Within DFT-HSE06, a Ga interstitial defect (Ga_i) in sapphire (Al2O3) (in the lowest form on its migration path) (remark: a rival form or path lies close; not checked against measurements) is found to have a lowest principal value of the force dipole tensor at defect charge q = +1, Fermi level at the top of the valence band (positive when it dilates the crystal) of 28.2 eV, a second-largest principal value of the elastic dipole tensor P_ij at q = +1 with the Fermi level at the valence band edge (positive sign for expansion) of 28.2 eV and a largest principal value of the elastic dipole tensor in charge state +1 with the Fermi level at the VBM (positive for lattice expansion) of 50.9 eV.